formula & symmetry & case & functional & calculated energy band gap [eV] & measured \\
\hline
rutile MgF2 & P42/mnm & - & r²SCAN & 8.04 & band gap 12.0 eV \\
Ga$_2$AlPAs$_2$ & #119 & +3% biaxial strain in the (001) plane & optB88-vdW & 0.51 & - \\
W$_2$MoS$_3$Se$_3$ & - & two-dimensional crystal & PBE0@PBE & 2.89 & - \\
NiCo2TiAl2 & P-4m2 & - & PBEsol & 0.00 & - \\